Calculated properties

| crystal | symmetry | theory | ΘD (elastic) [K] |
|---|---|---|---|
| MgOsO4 | #13 | MACE-MPA-0 (machine-learned potential) | 413.0 |
| CaRuAl2 | #123 | HSE06 | 495.2 |
| Al4P2AsSb | #38 | PET-OMat-S+D3(BJ) (machine-learned potential) | 388.2 |
| HgBe7S5Se3 | #156 | PBEsol | 448.2 |
| BaMgAsH | #156 | PBEsol | 294.9 |
| Ag2SI4 | #87 | PBEsol | 124.4 |
| GaAl4P2As3 | Imm2 | GFN1-xTB (tight binding) | 359.6 |
| Sc2HfO2 | #71 | HSE06 | 490.0 |
| Zr3SiO | #63 | PBEsol | 486.7 |
| Nb3PtN | #47 | PBEsol | 367.8 |
| Fr2KSbH2F4 | I4/mmm | HSE06 | 188.4 |
| Mg2SeTe | #166 | optB88-vdW | 337.3 |